DFT results

formula & space group & case & method & remark & result \\
\hline
(10-11) Bi$_{3}$GeSe$_{6}$ surface & R3 & - & r²SCAN+rVV10 & - & surface energy γ 0.29 J/m² \\
Y$_{2}$MgSe$_{4}$ & Fd-3m & - & DFT-r2SCAN & - & lattice contribution to the thermal conductivity at 300 K, maximized over direction (Boltzmann equation, r2SCAN functional) 5.96 W m⁻¹ K⁻¹ \\
ilmenite-type ZnGeO3 & R-3 & - & r²SCAN with independent particles and HSE06's gap, at 589 nm & - & Δn at 589 nm (for hν < direct E$_{g}$) 0.020; index of refraction at λ = 589 nm (if hν is below the direct bandgap) 1.94 \\
YZrN$_{2}$ & R-3m & gap: HSE06 & an index that was given by hand & with an index that was given by hand & mask ΔBF between two pitches 10.4 nm; thickness needed to block 193 nm light to OD 3 77 nm; dense-line contrast of the mask 99.8 %; film refractive index at 193 nm 4.10; imaginary refractive index k of the film at 193 nm 1.25 \\
FeCo$_{7}$ & Fm-3m & - & DFT-r2SCAN & - & magnetization M 1.94 Bohr magnetons per atom \\
Ti4CuO2 & R-3m & (10-17) surface & DFT-r2SCAN & - & surface energy γ 1.52 J/m² \\
CaAg2SnS4 & I-42m & - & r²SCAN+rVV10 & - & theoretical density 4.15 g/cm³; E$_{hull}$ (compound itself excluded from the hull) 80 meV atom⁻¹; cohesive energy per atom 3.83 eV/atom \\
Al$_{3}$O$_{3}$(PO$_{4}$) & R3m & (01-11) slab & DFT-r2SCAN & may be polar & surface energy γ 1.82 J/m² \\
(110) Heusler Pd$_{2}$HfIn surface & - & - & DFT (LDA) & - & surface energy γ 1.65 J/m² \\
SrAl2Si2 & P-3m1 & - & DFT-r2SCAN & - & E$_{f}$ -0.36 eV/atom \\
LaCoGe$_{2}$ & Cmcm & - & DFT-r2SCAN & - & E$_{f}$ -0.66 eV/atom \\
aluminium monosulfide & P6$_{3}$/mmc & - & strained cells' levels (r²SCAN, without spin-orbit coupling) & - & valence-band deformation potential 4.4 eV \\
Hf2NbIn & Fm-3m & - & DFT-r2SCAN & - & volume 20.5 Å³/atom \\
Cd$_{4}$OS$_{3}$ & P-43m & - & DFT-HSE06 & - & E$_{f}$ -0.79 eV/atom \\
CsCl-type LiAg & - & - & DFT-r2SCAN & - & magnetization M 0.00 Bohr magnetons per atom \\
ordered In$_{0.5}$Al$_{0.5}$Sb & I-42d & - & DFT-HSE06 & - & volume 32.0 Å³/atom \\